DFT results

amorphous SiO2 with 4.1 OH per nm², band of the C-H stretch of CH2 bonded to C and N (the lower in wavenumber of 2 such; one mode per cell) at the reacting site before the step O-H* + O-Hf(NEtMe)3* → (O)2Hf(NEtMe)2* + HNEtMe (earlier: Hf(NEtMe)4 binds at O-H and loses NEtMe as HNEtMe), 1.5 nm² cell by rev-vdW-DF2 (remark: one small patch, and a learned potential made the glass) => average bond length for the stretching mode 1.112 Å
Si(001)-2×1 without spectator adsorbates, band of the Ge-Cl stretch of Cl bonded to Ge (one mode per cell) at the reacting site before the step H* + Cl* → HCl(g) (at neighbouring atoms of two dimers in one row (Si-H and Ge-Cl)), 2.4 nm² supercell by r2SCAN+rVV10 => average bond length for the stretching mode 2.201 Å, Cartesian interatomic force constant along the bond 10.7 eV/Å²